DFT results

The reaction AsH3(g) → AsH2* + H* (dissociative adsorption) at the two atoms of one dimer (bare Si and bare Si) on clean Si(001)-2×1 with a single Sb atom at the nearest non-bonded equivalent surface site (2.36 nm² simulation cell) was studied in rev-vdW-DF2//r2SCAN+rVV10 (remark: r2SCAN+rVV10 missed its lab check on barriers), where its activation energy from the adsorbed state equals 0.52 eV, its TS energy vs. separated reactants equals -0.27 eV and its reverse reaction barrier equals 2.06 eV.
Within HSE06 on r2SCAN geometries, an O atom (bonded to 1 Ga and 2 Zn; 3.90 Å from the defect) at an O vacancy holding one H (charge -1; as H on metal; the missing O was bonded to 3 In and 1 Zn; nearest metals Zn at 1.6 Å, In at 1.9 Å, In at 2.4 Å, In at 2.4 Å and Ga at 3.5 Å) in amorphous InGaZnO₄ (remark: such values missed their lab check; a learned potential made the glass; metals trap two of the electrons, and in HSE06 such forms are almost never as stable as charge +1) is found to have a NQCC C_Q for ¹⁷O of 5.98 MHz.